Calculated properties

K2NiSe2 (space group No. 71) by r²SCAN+rVV10 shifted to the HSE06 gap -> calculated absorption threshold measured from the band-gap energy 1.05 eV, photon energy at which the direct absorption coefficient reaches 10 μm⁻¹ 3.46 eV, optical absorption coefficient for vertical transitions at a wavelength of 589 nm 0.00 per μm, ideal solar cell efficiency η (thickness L = 0.5 μm, direct absorption) 3.2 %
BaCo6As4 (space group I4/mmm) by DFT-r2SCAN -> C11 223 GPa, C12 87.4 GPa, C13 80.8 GPa, C33 161 GPa, C44 65.3 GPa, C66 84.2 GPa